DFT results

CH3CH(CH3)NCHCHNC(CH2)CH3 adsorbed on the Al/Co termination of CoAl(110) was studied in r2SCAN+rVV10//rev-vdW-DF2 (remark: the same calculation in rev-vdW-DF2 missed its lab check on binding energies; the slab's lower magnetic state isn't used), where its harmonic free energy of adsorption at 10 Pa (200 °C) equals -2.82 eV, its harmonic free energy of adsorption at 10 Pa (300 °C) equals -2.47 eV and its harmonic free energy of adsorption at 10 Pa (400 °C) equals -2.12 eV.

Within HSE06 on r2SCAN+rVV10 geometries, Ti-for-Hf substitution at the (100)-plane 180° ferroelectric domain wall in o-phase (Pca2_1) Hf0.5Zr0.5O2 (with the tetragonal pattern reversed and the polar layers in register, cations ordered in planes that alternate along c, charge 0, defect at (0, 0, 0) of the non-polar parent's cell, one defect per 51 Å² of wall, wall moving with oxygen crossing the cation plane) (remark: not checked against measurements; the wall slides freely from some places) is found to have a highest overall climb for the wall to pass the defect (easier direction) of 0.255 eV and a highest overall climb for the wall to pass the defect (harder direction) of 0.288 eV.

the aqueous cleavage of the Sb-O bond of Sb(OH)2-OSb(OH)2 (a cluster model of the native oxide of a III-V compound of Sb) by HCl (3 further explicit waters, etchant at 1 mol/L, its parts already together, associative path) was studied in ωB97M-V/SMD//B3LYP-D4 (remark: this method missed its lab check), where its electronic energy of the reactant complex relative to the separated reactants equals -67.0 kJ/mol, its electronic energy of the first transition state relative to the separated reactants (Sb-Cl forms and H transfer) equals -45.3 kJ/mol, its electronic energy of the first intermediate relative to the separated reactants (adduct) equals -54.7 kJ/mol, its electronic energy of the second transition state relative to the separated reactants (H transfer) equals -43.1 kJ/mol, its electronic energy of the second intermediate relative to the separated reactants (adduct) equals -69.8 kJ/mol and its electronic energy of the product complex relative to the separated reactants equals -65.3 kJ/mol.

The Al-S pair (Al on Cu's site and S on Cu's site) in cubic copper (space group Fm-3m) (108-site supercell, 2.83 Å apart, on lattice sites 2.53 Å apart, sharing 4 host neighbours) was studied in RPBE on rescaled r2SCAN geometries (remark: the same calculation in r2SCAN missed its lab check on indium's pairs in Cu and Ag), where its binding energy (positive if they attract) equals -0.039 eV.

Within rev-vdW-DF2//r2SCAN+rVV10, the reaction H* + H* → H2(g) (recombinative desorption) at neighbouring atoms of two dimers in one row (Si-H and Si-H) on hydrogen-terminated Si(001)-2×1 surface (2.36 nm² cell) (remark: not checked against measurements) is found to have a reaction energy (to the separated products) of 2.24 eV, a reaction energy (to the adsorbed products, before desorption) of 2.16 eV and a desorption energy of the gaseous product of 0.08 eV.

Sb on Ga's site in GaAl7N8 (space group Cm) (an ordered alloy) was studied in DD-RSH-CAM (remark: a charge may not be stable), where its transition level above valence band (0/-1) equals 5.29 eV, its transition level below conduction band (0/-1) equals 0.69 eV, its transition level above valence band (-1/-2) equals 5.40 eV and its transition level below conduction band (-1/-2) equals 0.58 eV.

the gas-phase electron-impact dissociative ionization e + SrH2 → SrH⁺ + H + 2e was studied in ωB97M-V//ωB97X-D3(BJ) (remark: not checked against measurements), where its thermochemical threshold energy at 0 K equals 7.70 eV.

Within rev-vdW-DF2, the sublimation Al2(C4H10NO)2(Me)4(s) → Al2(C4H10NO)2(Me)4(g) (C4H10NO has SMILES CNCCC[O-]) (molecular crystal, space group P21/c, 2 formula units per primitive cell) (remark: this method missed its lab check on differences between like compounds; this functional's sublimation energies depend on the pseudopotentials) is found to have a static sublimation energy (no vibrations) of 138.2 kJ/mol, a sublimation enthalpy at 298 K of 132.5 kJ/mol, an energy to separate the crystal into unrelaxed molecules of 146.4 kJ/mol and an energy change of a free molecule on relaxing from its shape in the crystal of -8.2 kJ/mol.

Within RPBE-D3//r2SCAN+rVV10, MeSH adsorbed on amorphous SiO2 with 4.1 Si-CH3 per nm² (coverage 0.69 per nm², intact) (remark: not checked against measurements; one small patch, and a learned potential made the glass) is found to have an adsorption energy (negative if bound) of -0.45 eV.

Within r2SCAN + a Boltzmann size-effect model, MnP-type nickel monosilicide ((010) top surface, current in that plane and perpendicular to [100], single crystal with fully diffuse surfaces) (remark: not checked against measurements; its bulk resistivity comes from a calculation that missed its lab check) is found to have a square-wire resistivity at 295 K (5 nm wide) of 25.7 μΩ cm, a square-wire resistivity at 295 K (10 nm wide) of 18.3 μΩ cm and a square-wire resistivity at 295 K (20 nm wide) of 14.1 μΩ cm.

orthorhombic zirconium nickel silicide Zr2Ni3Si4 (space group Cmce) (r2SCAN structure, axes a < c < b) was studied in GGA-PBEsol, where its product ρλ of resistivity and mean free path (constant mean free path, along a) equals 15.0 ×10⁻¹⁶ Ω m², its product ρλ of resistivity and mean free path (constant mean free path, along b) equals 35.5 ×10⁻¹⁶ Ω m², its product ρλ of resistivity and mean free path (constant mean free path, along c) equals 19.7 ×10⁻¹⁶ Ω m² and its product ρλ of resistivity and mean free path (constant mean free path, from the conductivity's mean over directions) equals 20.6 ×10⁻¹⁶ Ω m².

Within HISS, interstitial hydrogen in amorphous gallium zinc oxide (Ga:Zn = 2:1) (remark: a learned potential made the glass; not checked against measurements; leaves out levels buried in the valence band; some of its traps are shallow in r2SCAN, and may ionise in a larger cell) is found to have a standard deviation over sites of the filled Kohn-Sham defect level (charge -1, as a hydroxyl beside two trapped electrons) of 0.54 eV.

Within transition-state theory on r2SCAN+rVV10, the etch step CH3F(g) → CH3 (on 3 Mo) + F (on 3 Mo) (CH3F breaking its C-F bond) on clean Mo(110) slab (1.12 nm² cell) (remark: not checked against measurements) is found to have a log10 of the rate of crossing the barrier in s⁻¹ (from the gas at 1 Torr, per free site, 25 °C) of -3.0, a log10 of the rate of crossing the barrier in s⁻¹ (from the gas at 1 Torr, per free site, 250 °C) of -0.6 and a log10 of the rate of crossing the barrier in s⁻¹ (from the gas at 1 Torr, per free site, 600 °C) of 0.9.

An oxygen self-interstitial (O_i) in alpha-aluminium oxide (charge -2, atom: Al with 7 O at 1.82 to 2.36 Å, 1.9 Å from the defect) was studied in r²SCAN, where its Bader charge of Al (ground state) equals 2.51 e and its change in the Bader charge of Al (from the perfect crystal) equals 0.00 e.

the gas-phase dissociative electron attachment e⁻ + In(NCO) → In⁻ + NCO was studied in CCSD(T)//ωB97X-D3(BJ) (remark: not checked against measurements; an atom's spin-orbit lowering may be too small), where its thermochemical threshold energy at 0 K equals 3.89 eV.

the reaction Si2H6* + Cl* → SiH3SiH2* + HCl* on Si-terminated CoSi2(111) was studied in RPBE//rev-vdW-DF2 (remark: an adsorbed state has a lower form, perhaps behind a barrier; a lower minimum lies just before the saddle; DFT didn't follow the whole path), where its activation barrier from the separately adsorbed reactants equals 0.98 eV.

A surface Rh atom (bonded to 9 Rh, and to Cl of the adsorbate; level with the adsorbate-free surface's top heavy atom; one of 3 alike) beside the adsorbed product of the step AlCl3 → AlCl2* + Cl* on bare Rh(111) slab (coverage 1.01 per nm²) was studied in PBEsol ΔSCF on r2SCAN+rVV10 geometries (remark: its lab check passed, but had no case like this; the product may have lower forms), where its core-level Rh 3d5/2 binding energy (from the Fermi level, calibrated to one measured line) equals 306.90 eV and its core-level Rh 3d5/2 binding-energy shift (relative to the substrate's own line) equals -0.32 eV.

Within r²SCAN, wurtzite GaN containing 4.17 at.% boron relative to total cations ((0001) film at -1% biaxial strain, one quasi-random Ga46B2N48 cell) (remark: not checked against measurements) is found to have a static permittivity perpendicular to c (at fixed strain) of 9.44 and a static permittivity along c (at fixed strain) of 10.64.

Within rev-vdW-DF2, the fluorine adatom on the Si-terminated (111) facet of C54-type TiSi2 already carrying 8.8 adsorbed Si atoms per nm² (1.36 nm² cell) (remark: this method missed its lab check on clean surfaces) is found to have an adsorption energy (negative if bound) of -5.05 eV and a change in adsorption energy from the clean surface (positive if weaker) of -0.03 eV.

Within r²SCAN, a silicon-on-ruthenium substitution (Si_Ru) in B2 ruthenium monoaluminide (remark: not checked against measurements) is found to have a relaxation volume of 1.2 Å³, a slope of the formation energy with tensile biaxial strain in the (001) plane of -18 meV/% and a slope of the formation energy with tensile strain under uniaxial stress along [100] of -6 meV/%.

Within scalar-relativistic ωB97M-V, the Kr–Pd pair (neutral atoms, isolated) (lowest electronic state found, relative to the separate atoms) (remark: not checked against measurements) is found to have an interaction energy (1.3 Å apart) of 48.33 eV, an interaction energy (1.4 Å apart) of 31.23 eV, an interaction energy (1.5 Å apart) of 20.11 eV, an interaction energy (1.6 Å apart) of 12.81 eV, an interaction energy (1.8 Å apart) of 4.915 eV and an interaction energy (2 Å apart) of 1.651 eV.

CPbZr2 MAX phase (r2SCAN structure) was studied in LAK, where its ballistic conductance per area (across the (0001) plane) equals 0.270 ×10¹⁵ S/m², its ballistic conductance per area (across the (10-10) plane) equals 0.628 ×10¹⁵ S/m², its ballistic conductance per area (across the (11-20) plane) equals 0.627 ×10¹⁵ S/m² and its ballistic conductance per area (across the (10-11) plane) equals 0.622 ×10¹⁵ S/m².

Within transition-state theory on HSE06-D3(BJ)//r2SCAN+rVV10, the ligand transfer F* + BCl3 → Cl* + BFCl2, which hands Cl to a top Al atom (originally bonded to 4 F and 2 O) on non-crystalline AlOF (1.39 nm² cell) (remark: r2SCAN+rVV10 missed its lab check on barriers; a lower path may exist; much of the barrier may be the way back from a partly reacted state; one site of one small amorphous model; the barrier may be largely the molecule's release from another site; the starting site has a lower form) is found to have a log10 of the rate of crossing the barrier in s⁻¹ (from the gas at 1 Torr, per free site, 150 °C) of 2.2, a log10 of the rate of crossing the barrier in s⁻¹ (from the gas at 1 Torr, per free site, 250 °C) of 2.1, a log10 of the rate of crossing the barrier in s⁻¹ (from the gas at 1 Torr, per free site, 350 °C) of 2.1, a log10 of the rate constant of crossing the barrier in s⁻¹ (from the adsorbed state, 150 °C) of 7.9, a log10 of the rate constant of crossing the barrier in s⁻¹ (from the adsorbed state, 250 °C) of 9.0 and a log10 of the rate constant of crossing the barrier in s⁻¹ (from the adsorbed state, 350 °C) of 9.8.

Within HSE06 + Boltzmann transport with a constant mean free path, monoclinic tungsten arsenide W2As3 (space group C2/m) (r2SCAN structure, axes b < c < a) (remark: the same calculation in r2SCAN missed its lab check) is found to have an apparent carrier density from the size of the mean Hall coefficient at 295 K of 3.75 ×10²² cm⁻³ and a Hall mobility at 295 K per nm of mean free path of 0.515 cm²/(V s).

a MoS2/WS2/MoS2 trilayer with AbA CaC AcA stacking (bottom to top) (sites lettered from the bottom, anions in capitals, strained to a common lattice) was studied in rev-vdW-DF2 (remark: not checked against measurements), where its spacing between the facing atomic planes of layers 1 and 2 (from the bottom) equals 3.034 Å and its spacing between the facing atomic planes of layers 2 and 3 (from the bottom) equals 3.051 Å.

Co/Si-terminated B20 CoSi(100) with a flat, clean surface (cut with its top layer 0.87 Å above the next (Co/Si) layer, primitive surface cell) was studied in PBEsol + Boltzmann transport (remark: the same calculation in r2SCAN missed its lab check on pure metals; leaves out conduction by topological surface states), where its diffuseness 1 - p of electron scattering (share of drift momentum lost, 0 if specular) equals 0.166, its added resistivity times thickness per surface of a thick film (averaged over current directions) equals 29.68 μΩ cm nm, its added resistivity times thickness per surface of a thick film (current along the less resistive of two perpendicular surface axes) equals 28.04 μΩ cm nm, its added resistivity times thickness per surface of a thick film (current along the more resistive of two perpendicular surface axes) equals 31.33 μΩ cm nm, its diffuseness 1 - p of electron scattering (share of drift momentum lost, 0 if specular) (before relaxation) equals 0.160 and its added resistivity times thickness per surface of a thick film (if it were fully diffuse) equals 178.37 μΩ cm nm.

the reaction SiH* → H* + Si* on Si-terminated NbSi2(10-12) was studied in harmonic transition-state theory on rev-vdW-DF2 (remark: this method missed its lab check on barriers), where its log10 of the forward rate constant in s⁻¹ (200 °C) equals 6.1, its log10 of the forward rate constant in s⁻¹ (300 °C) equals 7.4, its log10 of the forward rate constant in s⁻¹ (400 °C) equals 8.3 and its log10 of the backward rate constant in s⁻¹ (300 °C, per site at unit coverages) equals 7.6.

The reaction Si2H6(g) → SiH3* + SiH3* (dissociative adsorption) at the two atoms of one dimer (bare Si and bare Si) on hydrogen-covered Si(001)-(2×1) surface, apart from the reaction site, with one phosphorus atom in the nearest equivalent top-layer site that has no bond to the reaction site (no H on P, 2.36 nm² cell) was studied in r2SCAN+rVV10, where its length of the new Si-Si bond in the product (shorter of two) equals 2.34 Å and its length of the new Si-Si bond in the product (longer of two) equals 2.34 Å.

Within ωB97M-V/C-PCM//B3LYP-D4, Ta–O scission in Ta2O5 by NH2OH(aq) (attacking atom: O, cluster model: TaO(OH)2-OTaO(OH)2) (3 further explicit waters, etchant at 1 mol/L, an alternative to the lowest path found, a path on which the metal first binds the new group) (remark: this method missed its lab check; the metal has fewer neighbors than in many solids, so may react far more easily than its film; the metal may hold too few waters; ωB97M-V's barriers on metals are below measured ones; forms with a further bridge, which can be much lower, were left out) is found to have a Gibbs energy barrier at 25 °C (largest rise from the reactants or any minimum reached first) of 76.9 kJ/mol.

Within TASK on r2SCAN geometries, bulk GaAs (F-43m) in which 3.7% of the gallium sites are occupied by zinc (impurity density 8.1×10²⁰ cm⁻³) (periodic array of neutral dopants, at the undoped r2SCAN lattice, no spin-orbit coupling) (remark: not checked against measurements) is found to have a Fermi level below the valence band edge (undoped host with as many holes in jellium) of 0.263 eV.

Within ωB97X-D3(BJ), the entrance complex for the IrCl2 + HCl abstraction channel of the gas-phase H + IrCl3 reaction (quartet) is found to have an entropy at 298 K and 1 bar relative to the separated reactants of -102.1 J/(mol K), a Ir-H distance (additional bond between the two reactants) of 1.58 Å, a Ir-H Mayer bond order (additional bond between the two reactants) of 0.89, a total Hirshfeld charge on the first reactant's atoms of -0.01 e and a net spin population on the first reactant's atoms of 2.95.

The boron-carbon pair (B_Si–C_N) in beta-trisilicon tetranitride (charge -1, spin 1/2, on the N site with 3 Si at a mean 1.73 Å, about Cs symmetry, nucleus: N with 1 B at 1.62 Å and 2 Si at 1.71 to 1.72 Å, 2.65 Å from the atom with the most spin, mean of 2 alike) was studied in r2SCAN on HSE06 geometries, where its quadrupole coupling eQVzz/h of ¹⁴N equals -2.43 MHz and its net spin on the atom (in its Voronoi cell) equals 0.021 electrons.